First-principles data

* monoclinic FeZn₁₃ (#12), Ga dopant on a Zn site (site 1 of 5), 3.85% Ga substitution: DFT (PBEsol) N(E) within ~0.4 eV of E_F 0.289 states/eV per atom
* tetragonal CuCo₂Te₄ (#141): OFR2 N(E) within ~0.4 eV of E_F 0.398 states/eV per atom
* Ta3IrRh2 (P4/mmm): r2SCAN-L N(E) within ~0.4 eV of E_F 0.771 states/eV per atom
* tetragonal BaPtSi₃ (#107), Ag dopant on a Pt site, on 1 of 5 sublattice sites: AM05 N(E) within ~0.4 eV of E_F 0.325 states/eV per atom
* monoclinic EuPt₂Si₂ (#12), As dopant on a Si site, on 1 of 12 sublattice sites: hybrid DFT (HSE06) N(E) within ~0.4 eV of E_F 0.376 states/eV per atom, largest local magnetic moment (spin contribution) 6.910 μ_B
* D022 VAl3 (I4/mmm), Sb substituting for Al (site 2 of 2), 1 in 27: hybrid DFT (HSE06) (remark: doubtful: the average over energy may be far from the value at the Fermi level itself, and can even change the other way) N(E) within ~0.4 eV of E_F 0.191 states/eV per atom
* trigonal Pt₅Se₈Te₂ (#156): MS-PBEl N(E) within ~0.4 eV of E_F 0.300 states/eV per atom
* NbAu2 (P6/mmm), Cd substituting for Au, 1 in 18: hybrid DFT (HSE06) N(E) within ~0.4 eV of E_F 0.300 states/eV per atom
* tetragonal Ta₇Nb (#139): DFT (PBEsol) N(E) within ~0.4 eV of E_F 1.331 states/eV per atom, shear modulus (VRH average) 62.78 GPa, VRH-averaged elastic modulus E 170.8 GPa, elastic modulus C11 292.9 GPa, elastic modulus C12 157.2 GPa, elastic modulus C13 163.4 GPa
* tetragonal Hf₂TiPt₉ (#123): hybrid DFT (HSE06) N(E) within ~0.4 eV of E_F 0.206 states/eV per atom
* Cu11Sb3 (Pm): SCAN+rVV10 N(E) within ~0.4 eV of E_F 0.228 states/eV per atom
* monoclinic niobium ditelluride (#8): DFT (LDA) N(E) within ~0.4 eV of E_F 0.770 states/eV per atom
* A15 V₃Pd, Ca dopant on a vanadium site, 8.33% Ca substitution: DFT (PBEsol) N(E) within ~0.4 eV of E_F 1.187 states/eV per atom
* tetragonal TiTa₃Mo₄ (#123), Hf dopant on a Ta site (site 2 of 3), on 1 of 12 sublattice sites: DFT (r2SCAN) N(E) within ~0.4 eV of E_F 1.039 states/eV per atom
* orthorhombic La₄GaSn₃ (#25), Pb dopant on a Sn site (site 2 of 3), on 1 of 12 sublattice sites: WC N(E) within ~0.4 eV of E_F 0.857 states/eV per atom
* In₂GaV₃C₃Ge₃, 2D sheet: DFT (LDA) N(E) within ~0.4 eV of E_F 0.495 states/eV per atom
* cubic RhZnSb (#216), neutral vacant Zn site, 24-atom supercell: hybrid DFT (HSE06) N(E) within ~0.4 eV of E_F 0.438 states/eV per atom
* trigonal V₂W₃CN₄ (#156), neutral vacant C site, 40-atom supercell: BEEF-vdW (remark: doubtful: the average over energy may be far from the value at the Fermi level itself, and can even change the other way) N(E) within ~0.4 eV of E_F 0.469 states/eV per atom
* tetragonal In₆AsSb₅ (#99), Cd dopant on an In site (next to 2 In and 8 Sb), on 1 of 12 sublattice sites: BEEF-vdW N(E) within ~0.4 eV of E_F 0.406 states/eV per atom
* NbSnTeS2Se (Cm): HSE06+D3(BJ) N(E) within ~0.4 eV of E_F 0.302 states/eV per atom
* monoclinic Ti₁₀BC₅Si₄ (#10): rMS-RPBEl N(E) within ~0.4 eV of E_F 0.318 states/eV per atom
* orthorhombic Hf₂TiMoN₂ (#38), P dopant on a N site (next to 4 Hf, 1 Mo and 1 Ti), on 1 of 8 sublattice sites: MS-PBEl N(E) within ~0.4 eV of E_F 0.555 states/eV per atom
* tetragonal Ti₅CN₄ (#139), neutral vacant C site, 50-atom supercell: DFT (LDA) N(E) within ~0.4 eV of E_F 0.400 states/eV per atom
* hexagonal VNbO₄ (#187), neutral Nb-on-vanadium antisite, 24-atom supercell: DFT (LDA) N(E) within ~0.4 eV of E_F 0.582 states/eV per atom, DOS spin polarization near E_F -6.54 %, total spin moment per cell 1.495 μ_B, largest local magnetic moment (spin contribution) 0.494 μ_B